First-principles data

crystal; space group; method; result
rhombohedral Na₂SrHgBr₆; R3, #146; r2SCAN+rVV10; "average atomic basin volume of sodium from Bader analysis 9.5 Å³; average atomic basin volume of strontium from Bader analysis 19.7 Å³; average atomic basin volume of mercury from Bader analysis 21.6 Å³; average atomic basin volume of bromine from Bader analysis 40.8 Å³"
Ba2Ga3Al; Fmmm; r2SCAN; "average atomic basin volume of barium from Bader analysis 30.2 Å³; average atomic basin volume of gallium from Bader analysis 31.4 Å³; average atomic basin volume of aluminum from Bader analysis 22.3 Å³"
monoclinic Ba₄AsSBr₂; P2/m, #10; r2SCAN+rVV10; "average atomic basin volume of barium from Bader analysis 29.9 Å³; average atomic basin volume of arsenic from Bader analysis 45.0 Å³; average atomic basin volume of sulfur from Bader analysis 37.7 Å³; average atomic basin volume of bromine from Bader analysis 41.4 Å³"
BaAuSn; Imm2; r2SCAN; "average atomic basin volume of barium from Bader analysis 27.0 Å³; average atomic basin volume of gold from Bader analysis 31.4 Å³; average atomic basin volume of tin from Bader analysis 29.7 Å³"
orthorhombic SrCu₂S₂; Fddd, #70; r2SCAN; "average atomic basin volume of strontium from Bader analysis 18.9 Å³; average atomic basin volume of copper from Bader analysis 13.5 Å³; average atomic basin volume of sulfur from Bader analysis 24.4 Å³"
monoclinic Sc₂BrCl₃; C2/m, #12; r2SCAN+rVV10; "average atomic basin volume of scandium from Bader analysis 11.7 Å³; average atomic basin volume of bromine from Bader analysis 32.4 Å³; average atomic basin volume of chlorine from Bader analysis 28.7 Å³"
orthorhombic La₃Ag₅Al₆; Pmmn, #59; r2SCAN; "average atomic basin volume of lanthanum from Bader analysis 22.7 Å³; average atomic basin volume of silver from Bader analysis 25.9 Å³; average atomic basin volume of aluminum from Bader analysis 16.6 Å³"
monoclinic Gd₂SiO₅ (gadolinium orthosilicate); C2/c, #15; r2SCAN; "average atomic basin volume of gadolinium from Bader analysis 14.8 Å³; average atomic basin volume of silicon from Bader analysis 2.8 Å³; average atomic basin volume of oxygen from Bader analysis 15.7 Å³"
monoclinic C₄H₈N₆; P2₁/c, #14; r2SCAN+rVV10; "average atomic basin volume of carbon from Bader analysis 8.3 Å³; average atomic basin volume of hydrogen from Bader analysis 5.5 Å³; average atomic basin volume of nitrogen from Bader analysis 13.3 Å³"
triclinic Cs₂RbIF₆; P1̄, #2; r2SCAN; "average atomic basin volume of cesium from Bader analysis 35.5 Å³; average atomic basin volume of rubidium from Bader analysis 26.8 Å³; average atomic basin volume of iodine from Bader analysis 26.6 Å³; average atomic basin volume of fluorine from Bader analysis 17.8 Å³"
rhombohedral Zn₃Al₂S₆; R3, #146; r2SCAN; "average atomic basin volume of zinc from Bader analysis 13.0 Å³; average atomic basin volume of aluminum from Bader analysis 5.3 Å³; average atomic basin volume of sulfur from Bader analysis 29.7 Å³"
monoclinic C₂H₅IN₆PbS; P2₁/c, #14; r2SCAN+rVV10; "average atomic basin volume of lead from Bader analysis 24.7 Å³; average atomic basin volume of carbon from Bader analysis 6.0 Å³; average atomic basin volume of nitrogen from Bader analysis 13.2 Å³; average atomic basin volume of hydrogen from Bader analysis 3.8 Å³; average atomic basin volume of sulfur from Bader analysis 30.5 Å³; average atomic basin volume of iodine from Bader analysis 51.4 Å³"
monoclinic MnZrSe₃; P2₁/m, #11; r2SCAN+rVV10; "average atomic basin volume of manganese from Bader analysis 12.3 Å³; average atomic basin volume of zirconium from Bader analysis 13.4 Å³; average atomic basin volume of selenium from Bader analysis 30.3 Å³"
cubic MgCu₄Ag; F4̄3m, #216; r2SCAN; "average atomic basin volume of magnesium from Bader analysis 5.9 Å³; average atomic basin volume of copper from Bader analysis 14.2 Å³; average atomic basin volume of silver from Bader analysis 19.4 Å³"
orthorhombic Zr₃IrGa₃; Cmcm, #63; r2SCAN; "average atomic basin volume of zirconium from Bader analysis 15.7 Å³; average atomic basin volume of iridium from Bader analysis 24.4 Å³; average atomic basin volume of gallium from Bader analysis 18.5 Å³"
HfPdSb; Pnma; r2SCAN; "average atomic basin volume of hafnium from Bader analysis 15.7 Å³; average atomic basin volume of palladium from Bader analysis 19.1 Å³; average atomic basin volume of antimony from Bader analysis 23.2 Å³"